monoclinic hafnium(IV) oxide, complex formed by a Zr-on-Hf substitution and the H interstitial (Zr_{Hf}–H_{i}), M_tot = 1 μ_B at q = 0, M_tot = 0 μ_B at q = -1, metastable state at q = -1 by DD-r²SCAN (remark: one charge is never the lowest (negative U); a lower electronic state was found; such values missed their lab check) → vertical optical ionization energy, electron to the conduction band, initial charge state -1 1.32 eV